| Formula | Method | Result |
|---|---|---|
| gas-phase oxygen transfer NbHCp2 + N2O → NbH(O)Cp2 + N2 | ωB97M-V//ωB97X-D3(BJ) | Eckart tunnelling correction κ at 100 °C for the highest transition state in the singlet channel 1; Eckart tunnelling correction κ at 200 °C for the highest transition state in the singlet channel 1; Eckart tunnelling correction κ at 300 °C for the highest transition state in the singlet channel 1; Eckart tunnelling correction κ at 400 °C for the highest transition state in the singlet channel 1 |
| the gas-phase protolysis MoOCl3I + HI → MoOCl2I2 + HCl | ωB97M-V//ωB97X-D3(BJ) | Eckart transmission coefficient for the highest-energy transition state at 100 °C 1.1; Eckart transmission coefficient for the highest-energy transition state at 200 °C 1.1; Eckart transmission coefficient for the highest-energy transition state at 300 °C 1; Eckart transmission coefficient for the highest-energy transition state at 400 °C 1 |